| crystal | space group | case | functional | remark | result |
|---|---|---|---|---|---|
| Mn2VS4 | P-1 | at 600 K | r²SCAN | - | frequency below which heat is carried in 100 nm grains (50%) 72 cm-1; frequency below which heat is carried in 100 nm grains (90%) 165 cm-1 |
| SrTiGe2O7 | No. 5 | at 300 K | r²SCAN | - | median free path (heat carriers) 13 nm; median speed (heat carriers) 2.9 km/s; median lifetime (heat carriers) 3.7 ps |
| Mg2AuGaSe4 | No. 121 | n-type carriers | HSE06 + spin-orbit coupling | - | highest power factor over relaxation time (300 K) 1.6 ×10¹⁰ W/(m K² s); highest power factor over relaxation time (600 K) 4.3 ×10¹⁰ W/(m K² s); highest power factor over relaxation time (900 K) 7.7 ×10¹⁰ W/(m K² s) |
| MgCdTe2 | Cm | - | r2SCAN+rVV10 | - | mean on site force constant (Mg) 81 N/m; mean on site force constant (Cd) 77 N/m; mean on site force constant (Te) 99 N/m |
| BiGaS3 | No. 40 | - | r2SCAN+rVV10 | - | energy above hull 43 meV/atom; cohesive energy 3.55 eV/atom; density 4.87 g/cm³; formation energy with spin-orbit coupling -0.525 eV/atom |
| CaTi(PO4)2 | No. 12 | - | r²SCAN | without LO-TO splitting | highest zone-center phonon frequency 1209 cm⁻¹ |
| SnV3O8 | No. 1 | - | HSE | - | electronic permittivity 6.24; refractive index 2.50; birefringence 0.230; reflectance below the gap 0.184; electronic polarisability 18.8 Å³ per formula unit |
| SnP2S6 | R3 | at 300 K | r2SCAN+rVV10 | - | lattice thermal conductivity within one 100 nm grain (a) 4.1 W/(m K); lattice thermal conductivity within one 100 nm grain (b) 4.1 W/(m K); lattice thermal conductivity within one 100 nm grain (c) 0.82 W/(m K) |
| ZnAl2SeS3 | No. 1 | p-type transport | r2SCAN + spin-orbit coupling | - | highest power factor over relaxation time (300 K) 19 ×10¹⁰ W/(m K² s); highest power factor over relaxation time (600 K) 35 ×10¹⁰ W/(m K² s); highest power factor over relaxation time (900 K) 42 ×10¹⁰ W/(m K² s) |
| La3Ta2N5Se2 | No. 139 | p-type transport | r2SCAN + spin-orbit coupling | The undoped crystal's own electrons and holes change the coefficient by 10 μV/K or more up to 10¹⁹ per cm³ at 600 K and up to 10²⁰ at 900 K, and the second set's often at heavier doping and lower temperature too. Those values, of which some even have their sign reversed, hang on the gap, and on giving electrons and holes the same relaxation time. r2SCAN usually makes a gap too narrow. HSE06 gives these bands a gap of 0.72 eV | Seebeck coefficient at 900 K (doping 1e+18 per cm³) -82 μV/K; Seebeck coefficient at 900 K (doping 1e+19 per cm³) 69 μV/K; Seebeck coefficient at 900 K (doping 1e+20 per cm³) 231 μV/K; Seebeck coefficient at 900 K (doping 1e+21 per cm³) 123 μV/K |
| BaAs2F8 | No. 12 | - | r2SCAN+rVV10 | has imaginary modes; without LO-TO splitting | highest zone-center phonon frequency 678 cm⁻¹ |
| HoPtAs | No. 194 | - | r²SCAN | - | superconducting temperature at other mu star without 4f moments (0.10) 0.14 K; superconducting temperature at other mu star without 4f moments (0.16) 0.00 K |
| BaLaO | No. 129 | - | r2SCAN+rVV10 | - | volume 38 Å³ per atom |
| ordered CuInSe1.5S0.5 | No. 5 | - | r2SCAN + spin-orbit coupling | The undoped crystal's own electrons and holes change the coefficient by 10 μV/K or more up to 10¹⁸ per cm³ at 300 K, up to 10¹⁹ at 600 K and up to 10²⁰ at 900 K, and the second set's often at heavier doping and lower temperature too. Those values, of which some even have their sign reversed, hang on the gap, and on giving electrons and holes the same relaxation time. r2SCAN usually makes a gap too narrow. HSE06 gives these bands a gap of 0.85 eV | undoped carriers of each sign (300 K) 2.1e+17 per cm³; undoped carriers of each sign (600 K) 2.6e+18 per cm³; undoped carriers of each sign (900 K) 8.9e+18 per cm³ |
| HfZrO4 | P-1 | - | r²SCAN | - | Frohlich mass (hole) 3.0 m_e; Frohlich mass (electron) 1.9 m_e |
| ZnTiNb2O8 | No. 3 | - | r²SCAN | - | isochoric specific heat at 298 K 0.529 J/(g K) |
| AgAl3As2Te2 | No. 115 | p-type transport | HSE06 + spin-orbit coupling | - | Seebeck coefficient at 900 K (doping 1e+18 per cm³) 739 μV/K; Seebeck coefficient at 900 K (doping 1e+19 per cm³) 541 μV/K; Seebeck coefficient at 900 K (doping 1e+20 per cm³) 343 μV/K; Seebeck coefficient at 900 K (doping 1e+21 per cm³) 140 μV/K |
| SrTe3O8 | No. 84 | n-type carriers | r2SCAN + spin-orbit coupling | - | Seebeck coefficient at 300 K (doping 1e+18 per cm³) -538 μV/K; Seebeck coefficient at 300 K (doping 1e+19 per cm³) -342 μV/K; Seebeck coefficient at 300 K (doping 1e+20 per cm³) -163 μV/K; Seebeck coefficient at 300 K (doping 1e+21 per cm³) -53 μV/K |
| PbMgF6 | No. 148 | - | r²SCAN | - | electron Frohlich coupling 4.28; electron polaron binding 213 meV; electron polaron mass 2.4 m_e; mean longitudinal polar phonon 47 meV |
| KNd(SO4)2 | No. 2 | - | r²SCAN | - | rms displacement at 298 K (S, a) 0.087 Å; rms displacement at 298 K (S, b) 0.086 Å; rms displacement at 298 K (S, c) 0.098 Å; rms displacement at 298 K (O, a) 0.118 Å; rms displacement at 298 K (O, b) 0.116 Å; rms displacement at 298 K (O, c) 0.127 Å |
| 2H-WTe2 | P63/mmc | at 300 K | r2SCAN+rVV10 | - | frequency below which heat is carried (50%) 49 cm-1; frequency below which heat is carried (90%) 85 cm-1 |
| Dy3CuSiS7 | No. 173 | - | r²SCAN | signs depend on the cell's orientation | piezoelectric stress coefficient (e14) -0.08 C/m²; piezoelectric stress coefficient (e15) -0.29 C/m²; piezoelectric stress coefficient (e31) -0.43 C/m²; piezoelectric stress coefficient (e33) 1.51 C/m² |
| TiO(IO3)2 | Cmc21 | - | r2SCAN and r2SCAN+rVV10 | - | electronic permittivity 4.58; ionic permittivity 11.3; refractive index 2.14; birefringence 0.312; reflectance below the gap 0.132; electronic polarisability 19.1 Å³ per formula unit |
| Co3NiSi8 | No. 221 | - | r²SCAN | without LO-TO splitting | highest zone-center phonon frequency 412 cm⁻¹ |